Calculated properties

[r²SCAN] Zr6C5 [C2/m], Cu as a dilute alloying solute: solution energy of Cu = 1.77 eV, heat of solution of copper at its solubility limit = 1.94 eV, lattice volume change per dissolved copper atom = 9.4 Å^3, change in heat of solution ΔH_sol on going from the elemental reference to saturation = 0.16 eV
[r²SCAN] Co2Ti3 [P4/mmm], Cu as a dilute alloying solute: solution energy of Cu = -0.02 eV, heat of solution of copper at its solubility limit = 0.33 eV, lattice volume change per dissolved copper atom = 2.5 Å^3, change in heat of solution ΔH_sol on going from the elemental reference to saturation = 0.35 eV
[r²SCAN] Ti4ZrN6 [Cmcm], Cu as a dilute alloying solute: solution energy of Cu = 1.06 eV, heat of solution of copper at its solubility limit = 1.06 eV, lattice volume change per dissolved copper atom = 1.1 Å^3, change in heat of solution ΔH_sol on going from the elemental reference to saturation = 0.00 eV
[r²SCAN] AlMo2C MAX phase, Cu as a dilute alloying solute: solution energy of Cu = 0.31 eV, heat of solution of copper at its solubility limit = 0.59 eV, lattice volume change per dissolved copper atom = -2.7 Å^3, change in heat of solution ΔH_sol on going from the elemental reference to saturation = 0.28 eV
[r²SCAN] Cr4V [I4/m], Cu as a dilute alloying solute: solution energy of Cu = 0.81 eV, heat of solution of copper at its solubility limit = 0.81 eV, lattice volume change per dissolved copper atom = 1.3 Å^3, change in heat of solution ΔH_sol on going from the elemental reference to saturation = 0.00 eV
[r²SCAN] Ta3C2 [R-3c], Cu as a dilute alloying solute: solution energy of Cu = 2.84 eV, heat of solution of copper at its solubility limit = 2.84 eV, lattice volume change per dissolved copper atom = -1.7 Å^3, change in heat of solution ΔH_sol on going from the elemental reference to saturation = 0.00 eV
[PBEsol] HfZr4N [C2/c], dilute Cu solute: solution energy of Cu = 1.46 eV, heat of solution of copper at its solubility limit = 2.00 eV, lattice volume change per dissolved copper atom = -8.4 Å^3, change in heat of solution ΔH_sol on going from the elemental reference to saturation = 0.53 eV
[r²SCAN] W2Co [P42/mnm], dilute Cu solute: solution energy of Cu = 0.33 eV, heat of solution of copper at its solubility limit = 0.33 eV, lattice volume change per dissolved copper atom = 0.8 Å^3, change in heat of solution ΔH_sol on going from the elemental reference to saturation = 0.00 eV
[r²SCAN] WTiC2 [P63/mmc], Cu as a dilute alloying solute: solution energy of Cu = 3.49 eV, heat of solution of copper at its solubility limit = 3.49 eV, lattice volume change per dissolved copper atom = -0.1 Å^3, change in heat of solution ΔH_sol on going from the elemental reference to saturation = 0.00 eV
[r²SCAN] Ir7Sc [Fm-3m], Cu as a dilute alloying solute: solution energy of Cu = 0.22 eV, heat of solution of copper at its solubility limit = 0.22 eV, lattice volume change per dissolved copper atom = -4.4 Å^3, change in heat of solution ΔH_sol on going from the elemental reference to saturation = 0.00 eV
[r²SCAN] MgTi3C2N2 [I4/mmm], dilute Cu solute: solution energy of Cu = 2.56 eV, heat of solution of copper at its solubility limit = 2.67 eV, lattice volume change per dissolved copper atom = 11.5 Å^3, change in heat of solution ΔH_sol on going from the elemental reference to saturation = 0.11 eV
[r²SCAN] Nb2C [Pnma], dilute Cu solute: solution energy of Cu = 2.60 eV, heat of solution of copper at its solubility limit = 2.60 eV, lattice volume change per dissolved copper atom = -4.0 Å^3, change in heat of solution ΔH_sol on going from the elemental reference to saturation = 0.00 eV
[r²SCAN] HfTa2C3 [P63mc], dilute Cu solute: solution energy of Cu = 3.41 eV, heat of solution of copper at its solubility limit = 3.41 eV, lattice volume change per dissolved copper atom = 8.9 Å^3, change in heat of solution ΔH_sol on going from the elemental reference to saturation = 0.00 eV